Relaxed structures from a DFT study of these cases:
- the Mo-C pair (Mo on Ru's site and interstitial C) in Ru (P63/mmc); 96-site supercell
- Mo on Ru's site in Ru (P63/mmc); 96-site supercell
- interstitial C in Ru (P63/mmc); 96-site supercell

They can include metastable forms, forms that only their symmetry keeps from distorting, and reference structures, such as a clean host or a free molecule. Many lattices were held, and may come from another functional. Learned potentials proposed many of the starting structures, and made any amorphous part.

A supercell with Mo in place of Ru (1 Mo and 95 Ru atoms), relaxed in r2SCAN:
96
Lattice="10.8325 0 0 -5.4162 9.3812 0 0 0 12.8055" pbc="T T T"
Mo 0 1.564 1.067
Ru 2.722 1.569 1.067
Ru 5.416 1.562 1.067
Ru 8.111 1.569 1.067
Ru -1.365 3.918 1.067
Ru 1.365 3.918 1.067
Ru 4.06 3.908 1.067
Ru 6.772 3.908 1.067
Ru -2.706 6.255 1.067
Ru 0 6.252 1.067
Ru 2.706 6.255 1.067
Ru 5.416 6.256 1.067
Ru -4.06 8.585 1.067
Ru -1.356 8.601 1.067
Ru 1.356 8.601 1.067
Ru 4.06 8.585 1.067
Ru 1.362 0.777 3.206
Ru 4.062 0.782 3.205
Ru 6.771 0.782 3.205
Ru 9.471 0.777 3.206
Ru 0 3.136 3.206
Ru 2.706 3.126 3.202
Ru 5.416 3.126 3.2
Ru 8.127 3.126 3.202
Ru -1.354 5.472 3.205
Ru 1.354 5.472 3.205
Ru 4.061 5.473 3.2
Ru 6.771 5.473 3.2
Ru -2.708 7.818 3.205
Ru 0 7.818 3.201
Ru 2.708 7.818 3.205
Ru 5.416 7.82 3.202
Ru 0 1.564 5.329
Ru 2.71 1.568 5.342
Ru 5.416 1.564 5.337
Ru 8.122 1.568 5.342
Ru -1.359 3.908 5.342
Ru 1.359 3.908 5.342
Ru 4.063 3.909 5.335
Ru 6.77 3.909 5.335
Ru -2.709 6.254 5.337
Ru 0 6.255 5.337
Ru 2.709 6.254 5.337
Ru 5.416 6.253 5.335
Ru -4.065 8.595 5.342
Ru -1.353 8.599 5.337
Ru 1.353 8.599 5.337
Ru 4.065 8.595 5.342
Ru 1.353 0.782 7.47
Ru 4.065 0.781 7.47
Ru 6.768 0.781 7.47
Ru 9.479 0.782 7.47
Ru 0 3.126 7.47
Ru 2.708 3.127 7.47
Ru 5.416 3.128 7.47
Ru 8.124 3.127 7.47
Ru -1.354 5.475 7.47
Ru 1.354 5.475 7.47
Ru 4.063 5.472 7.47
Ru 6.77 5.472 7.47
Ru -2.706 7.816 7.47
Ru 0 7.818 7.47
Ru 2.706 7.816 7.47
Ru 5.416 7.818 7.47
Ru 0 1.564 9.61
Ru 2.71 1.568 9.598
Ru 5.416 1.564 9.602
Ru 8.122 1.568 9.598
Ru -1.359 3.908 9.598
Ru 1.359 3.908 9.598
Ru 4.063 3.909 9.605
Ru 6.77 3.909 9.605
Ru -2.709 6.254 9.602
Ru 0 6.255 9.603
Ru 2.709 6.254 9.602
Ru 5.416 6.253 9.605
Ru -4.065 8.595 9.598
Ru -1.353 8.599 9.603
Ru 1.353 8.599 9.603
Ru 4.065 8.595 9.598
Ru 1.362 0.777 11.734
Ru 4.062 0.782 11.735
Ru 6.771 0.782 11.735
Ru 9.471 0.777 11.734
Ru 0 3.136 11.734
Ru 2.706 3.126 11.738
Ru 5.416 3.126 11.739
Ru 8.127 3.126 11.738
Ru -1.354 5.472 11.735
Ru 1.354 5.472 11.735
Ru 4.061 5.473 11.739
Ru 6.771 5.473 11.739
Ru -2.708 7.818 11.735
Ru 0 7.818 11.738
Ru 2.708 7.818 11.735
Ru 5.416 7.82 11.738

A supercell with Mo in place of Ru and interstitial C (1 C, 1 Mo and 95 Ru atoms), relaxed in r2SCAN:
97
Lattice="10.8325 0 0 -5.4162 9.3812 0 0 0 12.8055" pbc="T T T"
Ru 2.74 1.586 1.086
Ru 5.416 1.561 1.067
Ru 8.092 1.586 1.086
Mo 0 1.668 1.128
Ru -1.365 3.923 1.068
Ru 1.366 3.923 1.068
Ru 4.059 3.911 1.067
Ru 6.773 3.911 1.067
Ru 5.416 6.22 1.09
Ru -2.707 6.265 1.068
Ru 0 6.255 1.071
Ru 2.707 6.265 1.068
Ru -3.972 8.551 1.106
Ru -1.363 8.597 1.069
Ru 1.363 8.597 1.069
Ru 3.972 8.551 1.106
Ru 1.372 0.785 3.219
Ru 4.066 0.786 3.211
Ru 6.767 0.786 3.211
Ru 9.461 0.785 3.219
Ru 2.709 3.13 3.206
Ru 5.416 3.128 3.195
Ru 8.124 3.13 3.206
Ru 0 3.157 3.234
Ru -1.357 5.475 3.208
Ru 1.357 5.475 3.208
Ru 4.06 5.471 3.207
Ru 6.773 5.471 3.207
Ru -2.697 7.815 3.232
Ru 0 7.823 3.204
Ru 2.697 7.815 3.232
Ru 5.416 7.815 3.222
Ru 0 1.567 5.331
Ru 2.712 1.571 5.343
Ru 5.416 1.568 5.337
Ru 8.121 1.571 5.343
Ru -1.361 3.912 5.347
Ru 1.361 3.912 5.347
Ru 4.064 3.909 5.334
Ru 6.768 3.909 5.334
Ru -2.707 6.255 5.34
Ru 0 6.257 5.337
Ru 2.707 6.255 5.34
Ru 5.416 6.251 5.336
Ru -4.064 8.595 5.347
Ru -1.351 8.6 5.341
Ru 1.351 8.6 5.341
Ru 4.064 8.595 5.347
Ru 1.355 0.783 7.469
Ru 4.068 0.781 7.468
Ru 6.765 0.781 7.468
Ru 9.477 0.783 7.469
Ru 0 3.131 7.471
Ru 2.71 3.131 7.466
Ru 5.416 3.127 7.471
Ru 8.123 3.131 7.466
Ru -1.353 5.477 7.471
Ru 1.353 5.477 7.471
Ru 4.06 5.469 7.465
Ru 6.773 5.469 7.465
Ru -2.702 7.815 7.471
Ru 0 7.817 7.471
Ru 2.702 7.815 7.471
Ru 5.416 7.815 7.469
Ru 0 1.572 9.588
Ru 2.722 1.574 9.573
Ru 5.416 1.562 9.601
Ru 8.111 1.574 9.573
Ru -1.359 3.911 9.595
Ru 1.359 3.911 9.595
Ru 4.06 3.91 9.602
Ru 6.772 3.91 9.602
Ru -2.705 6.25 9.598
Ru 2.705 6.25 9.598
Ru 5.416 6.234 9.569
Ru 0 6.255 9.608
Ru -4.058 8.59 9.581
Ru -1.348 8.598 9.598
Ru 1.348 8.598 9.598
Ru 4.058 8.59 9.581
Ru 1.454 0.829 11.695
Ru 4.055 0.786 11.735
Ru 6.778 0.786 11.735
Ru 9.379 0.829 11.695
Ru 2.706 3.119 11.737
Ru 5.416 3.126 11.735
Ru 8.126 3.119 11.737
Ru 0 3.159 11.724
Ru -1.356 5.471 11.736
Ru 1.356 5.471 11.736
Ru 4.067 5.474 11.739
Ru 6.765 5.474 11.739
Ru 5.416 7.703 11.695
Ru -2.675 7.8 11.716
Ru 0 7.821 11.74
Ru 2.675 7.8 11.716
C 5.416 9.351 12.767

A supercell with Mo in place of Ru and interstitial C (1 C, 1 Mo and 95 Ru atoms), relaxed in r2SCAN:
97
Lattice="10.8325 0 0 -5.4162 9.3812 0 0 0 12.8055" pbc="T T T"
Mo 0.014 1.555 1.087
Ru 2.726 1.568 1.072
Ru 5.413 1.56 1.072
Ru 8.104 1.566 1.087
Ru -1.366 3.926 1.087
Ru 1.378 3.924 1.095
Ru 4.061 3.905 1.069
Ru 6.759 3.915 1.097
Ru -2.707 6.258 1.072
Ru 0.002 6.255 1.073
Ru 2.704 6.256 1.068
Ru 5.418 6.257 1.069
Ru -4.057 8.581 1.072
Ru -1.356 8.601 1.062
Ru 1.354 8.597 1.073
Ru 4.061 8.571 1.095
Ru 1.363 0.776 3.205
Ru 4.061 0.78 3.204
Ru 6.767 0.78 3.206
Ru 9.469 0.775 3.211
Ru 0.001 3.138 3.211
Ru 2.707 3.126 3.205
Ru 5.412 3.127 3.204
Ru 8.124 3.127 3.205
Ru -1.354 5.476 3.206
Ru 1.355 5.474 3.208
Ru 4.06 5.473 3.198
Ru 6.769 5.476 3.204
Ru -2.707 7.819 3.204
Ru -0.003 7.819 3.2
Ru 2.707 7.816 3.208
Ru 5.416 7.819 3.205
Ru 0.002 1.563 5.328
Ru 2.714 1.569 5.34
Ru 5.412 1.565 5.333
Ru 8.12 1.568 5.343
Ru -1.36 3.91 5.343
Ru 1.363 3.91 5.344
Ru 4.062 3.911 5.335
Ru 6.765 3.912 5.335
Ru -2.711 6.257 5.333
Ru 0.001 6.259 5.332
Ru 2.709 6.253 5.337
Ru 5.414 6.253 5.335
Ru -4.065 8.592 5.34
Ru -1.354 8.599 5.338
Ru 1.351 8.596 5.332
Ru 4.066 8.592 5.344
Ru 1.367 0.774 7.439
Ru 6.754 0.773 7.44
Ru 8.117 3.131 7.448
Ru -1.354 5.491 7.44
Ru 4.065 0.783 7.468
Ru 9.479 0.775 7.453
Ru 0.006 3.13 7.453
Ru 2.714 3.128 7.465
Ru 5.411 3.129 7.464
Ru 1.357 5.479 7.464
Ru 4.062 5.472 7.474
Ru 6.766 5.476 7.464
Ru -2.708 7.814 7.468
Ru 0.003 7.816 7.467
Ru 2.704 7.812 7.464
Ru 5.418 7.812 7.465
Ru 0.097 1.508 9.566
Ru 8.032 1.515 9.561
Ru 2.705 1.564 9.596
Ru 5.424 1.56 9.602
Ru 1.39 3.926 9.579
Ru 4.064 3.905 9.605
Ru 6.739 3.927 9.584
Ru -1.358 4.013 9.561
Ru -2.701 6.25 9.602
Ru -0.007 6.251 9.603
Ru 2.706 6.255 9.602
Ru 5.42 6.254 9.605
Ru -4.064 8.601 9.596
Ru -1.352 8.598 9.599
Ru 1.353 8.607 9.603
Ru 4.066 8.56 9.579
C -1.353 2.345 10.656
Ru 4.064 0.784 11.735
Ru 2.7 3.129 11.739
Ru 5.423 3.131 11.74
Ru 1.354 5.465 11.736
Ru 4.062 5.473 11.742
Ru 6.77 5.465 11.74
Ru -2.709 7.815 11.735
Ru 0.003 7.816 11.738
Ru 2.715 7.821 11.736
Ru 5.41 7.824 11.739
Ru 9.477 0.686 11.776
Ru 1.395 0.758 11.752
Ru 6.743 0.763 11.756
Ru 0.082 3.176 11.776
Ru 8.038 3.177 11.777
Ru -1.352 5.505 11.756

A supercell with Mo in place of Ru and interstitial C (1 C, 1 Mo and 95 Ru atoms), relaxed in r2SCAN:
97
Lattice="10.8325 0 0 -5.4162 9.3812 0 0 0 12.8055" pbc="T T T"
Mo 0.012 1.571 1.1
Ru 2.723 1.567 1.07
Ru 5.405 1.569 1.097
Ru 8.114 1.58 1.084
Ru -1.361 3.921 1.072
Ru 1.365 3.92 1.07
Ru 4.064 3.91 1.068
Ru 6.772 3.913 1.072
Ru -0.002 6.249 1.074
Ru 2.708 6.242 1.097
Ru -2.706 6.255 1.062
Ru 5.421 6.254 1.072
Ru -4.055 8.587 1.072
Ru -1.36 8.6 1.074
Ru 1.35 8.597 1.087
Ru 4.071 8.582 1.084
Ru 1.365 0.777 3.212
Ru 4.06 0.783 3.208
Ru 6.769 0.783 3.208
Ru 9.472 0.778 3.211
Ru 0.001 3.139 3.212
Ru 2.706 3.126 3.2
Ru 5.415 3.128 3.203
Ru 8.128 3.129 3.202
Ru -1.355 5.473 3.204
Ru 1.354 5.47 3.208
Ru 4.063 5.471 3.203
Ru 6.774 5.474 3.199
Ru -2.708 7.817 3.204
Ru -0.002 7.816 3.203
Ru 2.709 7.816 3.208
Ru 5.42 7.82 3.202
Ru 0.003 1.565 5.33
Ru 2.711 1.571 5.344
Ru 5.413 1.567 5.337
Ru 8.123 1.571 5.343
Ru -1.357 3.911 5.339
Ru 1.362 3.908 5.344
Ru 4.062 3.909 5.335
Ru 6.768 3.913 5.33
Ru 2.709 6.249 5.337
Ru -2.708 6.254 5.338
Ru -0.001 6.253 5.333
Ru 5.418 6.25 5.33
Ru -4.061 8.596 5.339
Ru -1.356 8.599 5.333
Ru 1.351 8.598 5.336
Ru 4.068 8.594 5.343
Ru 8.124 3.142 7.437
Ru -0.015 7.809 7.441
Ru 5.429 7.81 7.437
Ru 1.358 0.782 7.465
Ru 4.06 0.781 7.465
Ru 6.759 0.784 7.451
Ru 9.486 0.786 7.452
Ru 0.002 3.13 7.465
Ru 2.708 3.127 7.475
Ru 5.412 3.131 7.464
Ru -1.352 5.474 7.468
Ru 1.353 5.47 7.465
Ru 4.063 5.467 7.464
Ru 6.768 5.471 7.466
Ru -2.706 7.819 7.468
Ru 2.705 7.807 7.451
Ru 0.029 1.58 9.592
Ru 2.709 1.565 9.599
Ru 5.385 1.582 9.583
Ru 8.121 1.669 9.56
Ru -1.366 3.903 9.597
Ru 1.356 3.909 9.599
Ru 4.066 3.911 9.604
Ru 6.776 3.907 9.603
Ru 2.708 6.218 9.583
Ru -2.71 6.253 9.599
Ru -0.002 6.261 9.604
Ru 5.417 6.26 9.603
Ru 1.257 8.543 9.562
Ru 4.152 8.544 9.56
Ru -4.073 8.592 9.597
Ru -1.35 8.594 9.604
C 2.703 9.378 10.647
Ru 1.357 0.781 11.733
Ru 4.069 0.786 11.737
Ru 0.001 3.13 11.733
Ru 2.708 3.127 11.742
Ru 5.416 3.119 11.739
Ru -1.352 5.47 11.736
Ru 1.361 5.476 11.737
Ru 4.055 5.477 11.739
Ru 6.769 5.471 11.739
Ru -2.709 7.821 11.736
Ru 6.689 0.83 11.777
Ru 9.555 0.826 11.779
Ru 8.128 3.16 11.757
Ru 2.709 7.723 11.777
Ru -0.031 7.8 11.761
Ru 5.446 7.804 11.757

A supercell with Mo in place of Ru and interstitial C (1 C, 1 Mo and 95 Ru atoms), relaxed in r2SCAN:
97
Lattice="10.8325 0 0 -5.4162 9.3812 0 0 0 12.8055" pbc="T T T"
Ru 5.33 1.513 1.027
Ru 8.202 1.517 1.023
Ru -1.335 3.934 1.046
Ru 4.031 3.924 1.047
Ru 6.773 4.005 1.028
Ru 1.357 8.565 1.046
Mo -0.002 1.559 1.068
Ru 2.725 1.564 1.067
Ru 1.364 3.917 1.067
Ru -2.712 6.251 1.067
Ru -0.002 6.253 1.067
Ru 2.71 6.256 1.067
Ru 5.425 6.252 1.066
Ru -4.06 8.585 1.064
Ru -1.356 8.609 1.066
Ru 4.062 8.592 1.065
C 6.765 2.346 2.15
Ru 6.773 0.678 3.243
Ru 1.363 0.779 3.207
Ru 4.032 0.765 3.225
Ru 9.5 0.758 3.224
Ru -0.004 3.142 3.208
Ru 2.711 3.131 3.202
Ru 5.324 3.181 3.243
Ru 8.218 3.176 3.243
Ru -1.354 5.464 3.205
Ru 1.354 5.472 3.208
Ru 4.06 5.466 3.202
Ru 6.772 5.508 3.221
Ru -2.705 7.817 3.204
Ru 0.008 7.821 3.202
Ru 2.701 7.821 3.204
Ru 5.413 7.819 3.201
Ru 0.004 1.562 5.335
Ru 2.705 1.568 5.348
Ru 1.358 3.906 5.345
Ru -2.709 6.259 5.343
Ru -0.003 6.257 5.339
Ru 2.71 6.256 5.34
Ru 5.414 6.259 5.341
Ru -4.065 8.596 5.338
Ru -1.357 8.596 5.342
Ru 4.067 8.592 5.348
Ru 5.409 1.561 5.356
Ru 8.13 1.565 5.359
Ru -1.348 3.916 5.37
Ru 4.048 3.918 5.367
Ru 6.769 3.918 5.354
Ru 1.353 8.584 5.367
Ru 1.353 0.781 7.469
Ru 4.061 0.779 7.47
Ru 6.767 0.778 7.471
Ru 9.482 0.781 7.469
Ru 0.002 3.126 7.473
Ru 2.704 3.128 7.475
Ru 5.413 3.129 7.472
Ru 8.126 3.129 7.472
Ru -1.354 5.478 7.473
Ru 1.353 5.476 7.469
Ru 4.06 5.475 7.474
Ru 6.769 5.476 7.47
Ru -2.708 7.817 7.469
Ru -0.002 7.815 7.474
Ru 2.706 7.813 7.474
Ru 5.417 7.819 7.469
Ru 0.003 1.563 9.607
Ru 2.708 1.567 9.594
Ru 5.414 1.563 9.601
Ru 8.124 1.567 9.595
Ru -1.356 3.91 9.597
Ru 1.358 3.91 9.598
Ru 4.059 3.911 9.605
Ru 6.77 3.912 9.603
Ru -2.708 6.257 9.599
Ru 0.001 6.254 9.604
Ru 2.707 6.253 9.604
Ru 5.415 6.255 9.601
Ru -4.065 8.595 9.598
Ru -1.355 8.597 9.6
Ru 1.353 8.595 9.603
Ru 4.066 8.592 9.593
Ru 1.36 0.779 11.73
Ru 4.05 0.774 11.707
Ru 6.771 0.772 11.717
Ru 9.484 0.769 11.702
Ru 0.004 3.135 11.728
Ru 2.701 3.126 11.732
Ru 5.409 3.13 11.721
Ru 8.137 3.13 11.721
Ru -1.35 5.475 11.729
Ru 1.354 5.472 11.74
Ru 4.059 5.476 11.734
Ru 6.772 5.487 11.71
Ru -2.705 7.816 11.733
Ru -0.001 7.813 11.733
Ru 2.71 7.813 11.729
Ru 5.415 7.818 11.735
